Simulation summary

With LAK on r2SCAN geometries, we obtain for an O atom (bonded to 1 In and 2 Ga; 3.82 Å from the defect) at interstitial H (charge +1; as a hydroxyl; nearest metals Ga at 2.3 Å, Zn at 2.5 Å, In at 2.6 Å, Ga at 2.8 Å and Zn at 3.4 Å) in underdense amorphous InGaZnO4 of density 5.24 g/cm³ (remark: such values missed their lab check; a learned potential made the glass; includes a lasting rearrangement of the glass) an electric quadrupole coupling constant C_Q of the O-17 nucleus of 5.30 MHz.